* 1T-niobium disulfide, Sb_Nb defect, substituted fraction x = 1/9: rVV10 DOS within ~0.4 eV of EF 0.490 states/eV per atom
* Y4SiSeS2 (No. 10): DFT (r2SCAN) DOS within ~0.4 eV of EF 0.315 states/eV per atom
* Sr2SnSb2 (No. 127), neutral H_i defect, supercell of 30 atoms: DFT-PBEsol DOS within ~0.4 eV of EF 0.474 states/eV per atom
* WMo3P6As2 (No. 8): r2SCAN+D3(BJ) DOS within ~0.4 eV of EF 0.173 states/eV per atom